crystal & symmetry & functional & surface energy σ [J m-2] \\
\hline
In3TaTe4(110) surface & I-43m & r²SCAN & 0.07 \\
Ca6Dy4As6S3(010) surface & C2/m & r²SCAN & 0.66 \\